TiO$_2$ (rutile, P4₂/mnm, clean (110) surface), etch step *OH + *OH → *O + H2O(g) (H2O forming from OH and a neighbouring OH; once the site has reacted with 2 HBr), lateral cell area of 1.15 nm² by RPBE//r²SCAN+rVV10 (remark: not checked against measurements; sensitive to the slab's thickness; the initial surface may have a lower form) → activation energy E$_a$ 1.18 eV, reverse activation energy from the adsorbed products 0.90 eV
otherwise clean GaAs(111)A-2×2, reaction CH3* + H* → CH4(g) (recombinative desorption) at two bonded surface atoms (Ga-CH3 and As-H), 1.66 nm² slab cell by ωB97M-V//r²SCAN+rVV10 (remark: r2SCAN+rVV10 missed its lab check on barriers; a higher saddle may lie on the way) → reaction barrier 1.76 eV, reverse activation energy from the adsorbed products 2.33 eV
OH-terminated amorphous SiO$_2$ (4.1 OH nm⁻²), reaction O-H* + HfCp(NMe2)3 → O-Hf(C5H5)(NMe2)2* + HNMe2 (HfCp(NMe2)3 = (cyclopentadienyl)tris(dimethylamido)hafnium) at a full inhibitor layer of trimethoxy(propyl)silane (bound by Si(nPr)(OMe)3 + H* → SiC5H13O2* + CH4O; 2.8 per nm²), lateral cell area: 1.45 nm² by HSE06-D3(BJ)//r²SCAN+rVV10 (remark: not checked against measurements; one patch of a glass that a learned potential made; the slab has a lower form) → E(separated products) − E(separated reactants) 1.28 eV
Ge-substituted ZrO$_2$ with the tetragonal P42/nmc structure and an Ge cation fraction of 6.25%, epitaxially strained to the (111) plane of the polar phase at -3% biaxial strain, in its own lowest-energy orientation, single Zr$_{30}$Ge$_2$O$_{64}$ SQS by HSE06 on r²SCAN+rVV10 geometries (remark: not checked against measurements; the tetragonal cell is distorted, and is tetragonal only on average) → calculated E$_g$ (counting any defect levels) 5.78 eV